{"formula": "K₂Zn₂ScInCl₁₂", "sg": "C2", "xc": "DFT (PBEsol)", "mixing energy relative to KZnInCl₆ and KZnScCl₆ in the P312 structure [meV/atom]": -0.045}